{"formula": "ScAs", "sg": "P6_3/mmc", "case": "starting from the NiAs-type structure", "xc": "WC", "density of states within about 0.2 eV of the Fermi level [states/eV per atom]": 0.187}
{"formula": "FeRhPtAl", "sg": "Pmmm", "case": "at 1.5 GPa", "xc": "r²SCAN+rVV10", "density of states within about 0.2 eV of the Fermi level [states/eV per atom]": 0.603, "mean Fermi velocity [10⁵ m/s]": 3.350, "spin polarisation near the Fermi level [%]": -72.71, "largest spin moment on one atom [μB]": 3.249}
{"formula": "KLaTa2O6", "sg": "P4/mmm", "xc": "AM05+U", "density of states within about 0.2 eV of the Fermi level [states/eV per atom]": 0.284}
{"formula": "Pd2InGe", "sg": "Pmn2_1", "xc": "PBEsol", "density of states within about 0.2 eV of the Fermi level [states/eV per atom]": 0.308}
{"formula": "ordered TiGe0.5Si1.5", "sg": "C2", "xc": "PBEsol", "density of states within about 0.2 eV of the Fermi level [states/eV per atom]": 0.365}
{"formula": "L11 PtPd", "sg": "R-3m", "case": "-3% (0001) biaxial strain, out-of-plane dimension fixed", "xc": "PBE", "density of states within about 0.2 eV of the Fermi level [states/eV per atom]": 1.767, "mean Fermi velocity [10⁵ m/s]": 3.585, "energy relative to the unstrained cell [meV/atom]": 47.36, "mean in-plane stress, positive in tension [GPa]": -18.29}
{"formula": "BC2As", "sg": "Pmm2", "xc": "PBE", "density of states within about 0.2 eV of the Fermi level [states/eV per atom]": 0.015}
{"formula": "TiIrCo2", "sg": "P4/mmm", "case": "-1% (110) biaxial strain", "xc": "rSCAN", "density of states within about 0.2 eV of the Fermi level [states/eV per atom]": 0.940, "mean Fermi velocity [10⁵ m/s]": 3.299}
{"formula": "HfO", "sg": "Fm-3m", "case": "lattice parameters set to HfC values", "xc": "LDA", "density of states within about 0.2 eV of the Fermi level [states/eV per atom]": 0.502, "mean Fermi velocity [10⁵ m/s]": 7.316}
{"formula": "C15 CaAl2", "sg": "Fd-3m", "xc": "PBEsol", "density of states within about 0.2 eV of the Fermi level [states/eV per atom]": 0.455}
{"formula": "SbVSe4", "sg": "P-6m2", "xc": "LDA", "density of states within about 0.2 eV of the Fermi level [states/eV per atom]": 0.502, "spin polarisation near the Fermi level [%]": -27.34, "largest spin moment on one atom [μB]": 0.850}
{"formula": "costibite (CoSbS)", "case": "-1% (100) biaxial strain", "xc": "PBEsol", "remark": "doubtful", "density of states within about 0.2 eV of the Fermi level [states/eV per atom]": 0.141}
{"formula": "LiZnAuSn", "sg": "F-43m", "xc": "PBEsol", "density of states within about 0.2 eV of the Fermi level [states/eV per atom]": 0.237, "mean Fermi velocity [10⁵ m/s]": 10.63}
{"formula": "CaNi2", "sg": "Fd-3m", "case": "lattice parameters set to CaPd2 values", "xc": "r2SCAN", "density of states within about 0.2 eV of the Fermi level [states/eV per atom]": 0.912, "spin polarisation near the Fermi level [%]": -48.99, "shear modulus (Hill average) [GPa]": 21.49, "Young's modulus (Hill average) [GPa]": 52.17, "elastic constant C11 [GPa]": 55.64, "elastic constant C12 [GPa]": 17.74}
{"formula": "Ni2CuAl3", "sg": "P4mm", "case": "under uniaxial strain of +2.4% in the [001] direction, other dimensions fixed", "xc": "PBEsol", "density of states within about 0.2 eV of the Fermi level [states/eV per atom]": 0.350, "energy relative to the unstrained cell [meV/atom]": 4.441, "uniaxial stress, positive in tension [GPa]": 4.890}
{"formula": "FeCoPtNi", "sg": "Pmm2", "case": "+1.6% uniaxial strain parallel to [010]", "xc": "r2SCAN", "density of states within about 0.2 eV of the Fermi level [states/eV per atom]": 0.802, "mean Fermi velocity [10⁵ m/s]": 3.250, "spin polarisation near the Fermi level [%]": -62.66, "largest spin moment on one atom [μB]": 3.044}
{"formula": "SnReS2Se2", "sg": "P3m1", "xc": "optB88-vdW", "density of states within about 0.2 eV of the Fermi level [states/eV per atom]": 0.471}
{"formula": "Nb7V", "sg": "P2/m", "xc": "RPBE", "density of states within about 0.2 eV of the Fermi level [states/eV per atom]": 1.480}
{"formula": "NbC", "sg": "F-43m", "case": "at a pressure of 10 GPa", "xc": "PBE", "density of states within about 0.2 eV of the Fermi level [states/eV per atom]": 0.475, "mean Fermi velocity [10⁵ m/s]": 5.552}
{"formula": "Pd2GeSi", "sg": "P21/m", "case": "+2.25% biaxial strain in the (010) plane", "xc": "AM05", "density of states within about 0.2 eV of the Fermi level [states/eV per atom]": 0.277}
{"formula": "MoC", "sg": "P6_3/mmc", "case": "at a pressure of 10 GPa", "xc": "PBEsol", "density of states within about 0.2 eV of the Fermi level [states/eV per atom]": 0.369}
{"formula": "Ti4Ru2CN", "sg": "P-3m1", "xc": "r2SCAN", "density of states within about 0.2 eV of the Fermi level [states/eV per atom]": 0.468}
{"formula": "SnPt2Te6", "sg": "P-3m1", "xc": "revPBE", "density of states within about 0.2 eV of the Fermi level [states/eV per atom]": 0.447}
{"formula": "Sr2TiNbO6", "sg": "I4/m", "case": "-2% uniaxial strain parallel to [100]", "xc": "PW91", "density of states within about 0.2 eV of the Fermi level [states/eV per atom]": 0.215}